First-principles data

gaseous C2F3Br, name: bromotrifluoroethylene; CCSD(T)//ωB97X-D3(BJ); vertical ionization energy 10.04 eV; adiabatic ionization energy 9.64 eV
In-Ga-Zn oxide (amorphous, 2:3:1 metal atomic ratio), 18 non-hydroxyl O atoms (those within 4 Å of the defect) at an O vacancy holding two H (charge +2; as one H on metal and a hydroxyl; the missing O was bonded to 1 In and 2 Ga; nearest metals Ga at 2.0 Å, In at 2.0 Å, Ga at 2.5 Å, Zn at 3.5 Å and Ga at 3.5 Å); DFT-r2SCAN (remark: not checked against measurements; a learned potential made the glass; without the cell's charged background, about 0.2 eV higher per unit of positive charge); mean initial-state O 1s binding-energy shift (relative to the same atoms without the defect) 0.21 eV
CH3OH* on F-precovered Mo(110), 10.7 F nm⁻², periodic surface cell of 1.12 square nanometres; optB88-vdW//rev-vdW-DF2 (remark: the same calculation in rev-vdW-DF2 missed its lab check on clean surfaces; the layer rearranges into a lower form than its reference); adsorption energy (negative if bound) -1.09 eV; change in adsorption energy from the clean surface (positive if weaker) -0.22 eV
Te-doped Ge (Fd-3m, 8.1×10²⁰ cm⁻³, 1.85 at.% substitutional Te), neutral dopants in a periodic supercell, undoped r2SCAN lattice parameters, without SOC, CBM taken at L; LAK on r2SCAN geometries (remark: not checked against measurements); energy of the conduction valley at Γ relative to the band edge (undoped host) 0.032 eV; change on doping in the energy of the conduction valley at Γ relative to the band edge 0.141 eV; energy of the conduction valley at 0.81 of the way from Γ to X relative to the band edge (undoped host) 0.300 eV; change on doping in the energy of the conduction valley at 0.81 of the way from Γ to X relative to the band edge 0.065 eV
clean Si(100)-p(2×2) with buckled dimers, Cl atom (bonded to Si of the surface) of the adsorbed product of the step MoO2Cl2 → MoO2Cl* + Cl*, θ = 0.85 nm⁻²; PBEsol ΔSCF on r2SCAN+rVV10 geometries (remark: its lab check passed, but had no case like this; the product may have lower forms; less sure, as electrons probably drifted into a level that the hole pulls down); core-level Cl 2p3/2 binding energy (from the vacuum level of the adsorbate-free surface, calibrated to one measured line) 203.99 eV
In-Ga-Zn oxide (amorphous, 4:2:3 metal atomic ratio), Ga atom (bonded to 5 O; 3.92 Å from the defect) at an O vacancy holding two H (charge +2; as one H on metal and a hydroxyl; the missing O was bonded to 4 In; nearest metals In at 2.1 Å, In at 2.3 Å, In at 2.6 Å, In at 2.6 Å and In at 3.3 Å); HSE06 on r2SCAN geometries (remark: such values missed their lab check; a learned potential made the glass); quadrupole coupling C_Q of ⁷¹Ga -13.4 MHz
the 180° domain wall on (11-20) in wurtzite AlN, the armchair inversion boundary, at -1% biaxial strain across the polar axis; HSE06 on r2SCAN+rVV10 geometries (remark: not checked against measurements); wall energy 304.2 mJ/m²; barrier for the whole wall to move one step 333.9 mJ/m²
amorphous In-Ga-Zn oxide (In:Ga:Zn = 2:1:2), O atom (neighbours Ga at 1.95 Å (which has 5 O), Zn at 2.08 Å (4 O), In at 2.15 Å (4 O), In at 2.46 Å (6 O); 2.68 Å from the defect) at an O vacancy (charge +1; the missing O was bonded to 1 In, 1 Ga and 1 Zn; nearest metals Ga at 1.7 Å, Zn at 2.0 Å, In at 2.1 Å, In at 3.3 Å and Zn at 3.4 Å); DFT-r2SCAN (remark: not checked against measurements; a learned potential made the glass; the structure isn't a minimum in HSE06; this form is never the stable one in HSE06); isotropic ¹⁷O hyperfine coupling -52.5 MHz; principal ¹⁷O hyperfine value (smallest in size) -36.6 MHz; principal ¹⁷O hyperfine value (middle in size) -37.1 MHz; principal ¹⁷O hyperfine value (largest in size) -83.7 MHz
amorphous In-Ga-Zn oxide (In:Ga:Zn = 2:1:3), O atom (bonded to 1 In, 1 Ga and 2 Zn; to 1 In, 1 Ga and 1 Zn without the defect; 2.15 Å from the defect) at an O vacancy (charge +2; the missing O was bonded to 1 In, 1 Ga and 2 Zn; nearest metals Zn at 1.8 Å, In at 2.1 Å, Zn at 2.5 Å, Ga at 2.7 Å and Zn at 3.1 Å); DFT-r2SCAN (remark: not checked against measurements; a learned potential made the glass; includes a lasting rearrangement of the glass; without the cell's charged background, about 0.2 eV higher per unit of positive charge; with the core hole its sign may differ); initial-state O 1s binding-energy shift (relative to its element's mean in the defect-free film) 0.10 eV; initial-state O 1s binding-energy shift (relative to the same atom without the defect) 0.78 eV
ligand redistribution SiH2Cl2(g) + AlI3(g) → SiHCl2I(g) + AlHI2(g); transition-state theory with Eckart tunneling on PBE0-D3(BJ)//ωB97X-D3(BJ) (remark: not checked against measurements); log10 of the rate constant in cm³ molecule⁻¹ s⁻¹ (100 °C, high-pressure limit) -23.9; log10 of the rate constant in cm³ molecule⁻¹ s⁻¹ (200 °C, high-pressure limit) -22.1; log10 of the rate constant in cm³ molecule⁻¹ s⁻¹ (300 °C, high-pressure limit) -20.9; log10 of the rate constant in cm³ molecule⁻¹ s⁻¹ (400 °C, high-pressure limit) -20.1
α-cristobalite SiO2(101) surface with a coverage of 4.9 F/nm², etch step (*O)3SiF + H2O(g) → (*O)2SiF(OH) + *OH (H2O breaking the Si-O back bond), lateral cell size: 1.63 nm²; r2SCAN+rVV10; change in the cell's outward dipole (with the products adsorbed, from the surface before the step) 0.43 e Å
(100)-oriented Si0.5Ge0.5 with a bare surface (tilted dimers, p(2×2) superstructure), surface Si atom (bonded to 3 Ge, and to S of the adsorbate; 0.5 Å below the adsorbate-free surface's top heavy atom) beside reacted H2S (split into SH (on Si) and H (on Ge)), θ = 0.82 nm⁻²; PBEsol ΔSCF on r2SCAN+rVV10 geometries (remark: its lab check passed, but had no case like this; one random arrangement of the alloy; other products may be lower); core-level Si 2p3/2 binding energy (from the vacuum level of the adsorbate-free surface, calibrated to one measured line) 104.72 eV; core-level Si 2p3/2 binding-energy shift (relative to the substrate's own line) 0.43 eV
Ga2Se3 analogue of monolayer α-In2Se3, relaxed from an initially polar configuration at a biaxial strain of +4%, lower cations in fourfold and upper cations in sixfold coordination; r2SCAN+rVV10 (remark: not checked against measurements; another form is lower than the polar one); valence band maximum relative to the vacuum above (at 0.38 of the way from Γ to M) -6.627 eV; conduction band minimum relative to the vacuum above (at Γ) -5.488 eV
amorphous In-Ga-Zn oxide (In:Ga:Zn = 3:1:2), Ga atom (bonded to 4 O; 3.66 Å from the defect) at an O vacancy holding one H (charge +1; as H on metal; the missing O was bonded to 2 In and 2 Zn; nearest metals Zn at 1.8 Å, In at 2.1 Å, In at 2.5 Å, Zn at 2.6 Å and In at 3.1 Å); HSE06 on r2SCAN geometries (remark: such values missed their lab check; a learned potential made the glass); quadrupole coupling C_Q of ⁷¹Ga -12.9 MHz
In-Ga-Zn oxide (amorphous, 4:1:1 metal atomic ratio), In atom (bonded to 6 O at 2.11 to 2.45 Å), melt-quench model no. 3, without defects; HSE06 on r2SCAN geometries (remark: such values missed their lab check, which had only other elements; a learned potential made the glass); quadrupole coupling C_Q of ¹¹⁵In 302 MHz
clean W(110) surface, reaction WCl5 → WCl4* + Cl* at a full inhibitor layer of bis(dimethylamino)dimethylsilane (bound by SiMe2(NMe2)2 → SiC4H12N* + C2H6N*; 1.3 per nm²), less one molecule per cell,, A = 1.48 nm², P = 10 Pa; transition-state theory on optB88-vdW//r2SCAN+rVV10 (remark: not checked against measurements; from a constrained structure, not a true saddle; other bonds change too; with estimated vibrations); log10 of the net rate per site in s⁻¹, ignoring competing reactions (250 °C) 4.1; log10 of the net rate per site in s⁻¹, ignoring competing reactions (400 °C) 4.0; log10 of the net rate per site in s⁻¹, ignoring competing reactions (550 °C) 4.0
wurtzite Al0.75Sc0.25N with 25% Ga on the cation sublattice, σ = 0, monodomain, single SQS configuration, Al24Sc12Ga12N48; DFT-HSE06 (remark: not checked against measurements); elastic constant C11 324 GPa; elastic constant C12 144 GPa; elastic constant C13 125 GPa; elastic constant C33 263 GPa; elastic constant C44 99 GPa
bare Ir(111), C atom (bonded to 3 H and C) of intact adsorbed EtSH, coverage 0.98 per nm²; r2SCAN ΔSCF on r2SCAN+rVV10 geometries (remark: its lab check passed, but had no case like this); core-level C 1s binding energy (from the Fermi level, calibrated to one measured line) 284.48 eV
α-aluminium fluoride, C_Al center; DFT-HSE06 (remark: this method missed its lab check); highest stable charge 1 e; lowest stable charge -3 e
a 2-atom Co cluster on Ag(111), lowest form found, unreacted with the surface; r2SCAN+rVV10 (remark: this method missed its lab check; the reference is hcp Co, though this method puts fcc lower); energy per atom relative to the bulk metal 2.07 eV
4H-SiC (space group P63mc), Al on Si's site next to interstitial C, 4H polytype, charge 0, spin 1/2, on the quasi-cubic site of Si, about Cs symmetry, nucleus: Al with 5 C at 1.94 to 2.17 Å, part of the defect, 2.17 Å from the atom with the most spin; PBEsol on HSE06 geometries; quadrupole coupling eQVzz/h of ²⁷Al 17.8 MHz; net spin on the atom (in its Voronoi cell) 0.001 electrons
reaction [Sn(OH)4(H2O)2] + C2H2O4 ⇌ [Sn(C2O4)(OH)2(H2O)2] + 2 H2O in aqueous solution, ligand, in any protonation state: oxalate; PBE0-D3(BJ)/SMD//B3LYP-D4 with 12 explicit outer waters (remark: not checked against measurements, and ωB97M-V/SMD's mean absolute error on binding constants is 1.8 log units); log10 of the equilibrium constant at 25 °C 8.2
heavily doped InP (F-43m) with 3.12% substitution of P by O ([O] = 6.1×10²⁰ cm⁻³), neutral dopant repeated periodically, cell clamped at the dopant-free r2SCAN+rVV10 lattice, SO coupling ignored; TASK on r2SCAN geometries (remark: not checked against measurements; its carriers are neither clearly free nor bound); magnetic moment per dopant 0.92 μB; magnetic moment on O -0.04 μB; magnetic moment on O's neighbors 0.12 μB
N dangling bond (backed by two Si and one Ga) near the interface of Si3N4 on the polar faces of GaN, 1.3 Å into the amorphous Si3N4 from interface 1, the Ga face, (0001), of GaN against Si3N4, total charge 0, reaction: N• + H2 → N-H + H; LC-ωPBE (remark: one path at one site in one model; the start was held apart, and is no minimum; the H2 is bound to the site; the released atom ends up bonded, not free; not checked against measurements); reaction energy (final less initial state) -0.72 eV